a-InGaZnO<sub>4</sub> cooled at a rate of 3 × 10¹² K/s, Zn atom (bonded to 3 O; to 4 O without the defect; 3.18 Å from the defect) at interstitial H (charge -1; as a hydroxyl; nearest metals In at 2.5 Å, In at 2.5 Å, In at 2.7 Å, Zn at 2.8 Å and Zn at 2.8 Å)
functional: LAK on r²SCAN geometries
remark: such values missed their lab check; a learned potential made the glass; it may ionize in a larger cell; metals trap two of the electrons, and in HSE06 such forms are almost never as stable as charge +1; includes a lasting rearrangement of the glass
quadrupole coupling C_Q of ⁶⁷Zn: 48.1 MHz

a-InGaZnO (In:Ga:Zn = 1:1:4), Zn atom (bonded to 4 O; 2.46 Å from the defect) at interstitial H (charge -1; as H on metal; nearest metals Ga at 1.5 Å, Ga at 2.3 Å, Zn at 2.5 Å, Zn at 3.0 Å and Ga at 3.1 Å)
functional: r2SCAN
remark: such values missed their lab check; a learned potential made the glass; usually not the lowest form at this charge
quadrupole coupling C_Q of ⁶⁷Zn: -22.6 MHz
field-gradient asymmetry η: 0.78

amorphous ternary oxide containing indium and zinc in a mole ratio of 1 to 3, Zn atom (bonded to 3 O at 1.88 to 1.99 Å), defect-free, quenched sample 4
functional: r2SCAN
remark: such values missed their lab check; a learned potential made the glass
quadrupole coupling C_Q of ⁶⁷Zn: 48.0 MHz
field-gradient asymmetry η: 0.46

a-InGaZnO (In:Ga:Zn = 5:1:6), Zn atom (bonded to 4 O; to 5 O without the defect; 3.66 Å from the defect) at an O vacancy holding one H (charge -1; as H on metal; the missing O was bonded to 1 In, 1 Ga and 2 Zn; nearest metals Zn at 1.9 Å, Ga at 1.9 Å, In at 2.2 Å, Zn at 2.3 Å and Zn at 3.4 Å)
functional: r2SCAN
remark: such values missed their lab check; a learned potential made the glass; it may ionize in a larger cell; metals trap two of the electrons, and in HSE06 such forms are almost never as stable as charge +1
quadrupole coupling C_Q of ⁶⁷Zn: 16.4 MHz
field-gradient asymmetry η: 0.68

a-InGaZnO (In:Ga:Zn = 1:3:6), Zn atom (bonded to 4 O; 2.85 Å from the defect) at interstitial H (charge +1; as a hydroxyl; nearest metals Zn at 2.4 Å, Ga at 2.5 Å, Zn at 2.6 Å, Zn at 2.8 Å and Zn at 2.9 Å)
functional: r2SCAN
remark: such values missed their lab check; a learned potential made the glass
quadrupole coupling C_Q of ⁶⁷Zn: 29.8 MHz
field-gradient asymmetry η: 0.37